We ran ωB97M-V//ωB97X-D3(BJ) on gaseous SiF3(SH) (name: trifluoro(sulfanyl)silane) (remark: not checked against measurements) and found that its vertical ionization energy is 11.16 eV, its adiabatic ionization energy is 10.64 eV and its adiabatic electron affinity (the anion is in loosely held pieces) is 0.01 eV.